Computed values

1. β-Si3N4(0001) covered with OH (6.0 nm⁻²) and NH (6.0 nm⁻²), band of the bend of NH bonded to two Si (mixed with the torsion of OH bonded to Si; the lower in wavenumber of 2 such; one mode per cell) at the reacting site before the step O-H* + Hf(NMe2)4 → O-Hf(NMe2)3* + HNMe2, supercell cross-section 1.5 nm²: DFT-PBEsol (remark: not checked against measurements) infrared intensity (per cell, field normal to the surface) 6.0 km/mol